* TiC(001)/P4mm-PbZr0.5Ti0.5O3(001)/TiC(001) capacitor under short-circuit boundary conditions, 17 cation planes thick, ending in (Zr,Ti)O2, ordered alloy, rock-salt TiC strained to fit the film, abrupt single-domain model, at the interface that the polarization points away from: r2SCAN+rVV10 (remark: not checked against measurements; the electrode is strained by up to 7.7%) Ti(film)–C(electrode) contacts per unit interface area 3.1 per nm², smallest interatomic separation between film-side Ti and electrode-side C 2.52 angstrom, mean interfacial bond length between film Ti and electrode C 2.52 angstrom, contact density N/A for Ti(film)–Ti(electrode) pairs 12.6 per nm², shortest Ti(film)–Ti(electrode) distance 3.10 angstrom, average Ti(film)–Ti(electrode) contact distance 3.10 angstrom